Calculated properties

With PBEsol, we obtain for Mo3Ru (space group Pm-3n) a density of states within about 0.4 eV of the Fermi level of 1.073 states/eV per atom.
Calculations on a tin-for-gallium substitution (12-fold site) in cubic Y-Pt-Ga compound Y₄PtGa₁₂ (space group Im3̄m) (site fraction 1/24) with r2SCAN (remark: doubtful) yield a density of states within about 0.4 eV of the Fermi level of 0.275 states/eV per atom.
With PBEsol, we obtain for a neutral nickel vacancy defect (site 3 of 5) in tetragonal W-Ni-Ga compound WNi₁₄Ga (space group P4/mmm) (32 atoms per supercell) a density of states within about 0.4 eV of the Fermi level of 1.341 states/eV per atom, a spin polarisation near the Fermi level of -33.81 %, a net spin moment of the cell of 8.249 μB and a largest spin moment on one atom of 0.745 μB.
With HSE06, we obtain for TiV3In2C2 (space group P3m1) a density of states within about 0.4 eV of the Fermi level of 0.425 states/eV per atom.
Calculations on tetragonal Ca-Ta-Pd compound CaTaPd₆ (space group P4/mmm) with PBEsol yield a density of states within about 0.4 eV of the Fermi level of 0.442 states/eV per atom.
With SCAN+rVV10, we obtain for neutral oxygen at an interstitial site in trigonal AsP (space group P3m1) (36 atoms per supercell) a density of states within about 0.4 eV of the Fermi level of 0.186 states/eV per atom.
With PBEsol, we obtain for monoclinic niobium telluride Nb₂Te (space group C2/m) a density of states within about 0.4 eV of the Fermi level of 0.620 states/eV per atom.
With optB86b-vdW, we obtain for TiRhCoZn (space group F-43m) a density of states within about 0.4 eV of the Fermi level of 0.330 states/eV per atom.